Simulation summary

Crystal	Case	Theory	Remark	Result
amorphous SiO₂ containing one OH for every six silicon atoms (simulated as Si₃₆O₇₅H₆)	one NO molecule, in the limiting constriction of one cell, whose centre lies 2.35 Å from the nearest atom of the undistorted network, shortest contact 2.58 Å for N···O	r²SCAN+rVV10	not checked against measurements; the glass is a bond-switching model; the search can miss sites where the gas takes an electron or reacts	barrier to permeation (highest point of the easiest path through the glass, relative to the free gas) 0.06 eV; barrier to diffusion (highest point of the easiest path through the glass, relative to the lowest site) 0.44 eV; zero-point correction to the barrier to permeation 0.04 eV
SiHMe3 adsorbed on hydroxylated wurtzite ZnO(0001), with 5.6 bridging OH per nm²	coverage 0.92 per nm², reacted: split into SiC3H9 (on O) and H (on Zn), 1 Si-H bond opened	RPBE-D3//r²SCAN+rVV10	not checked against measurements; the slab has an unscreened polarization field; other products may be lower	reactive adsorption energy from the gas (negative if exothermic) -1.68 eV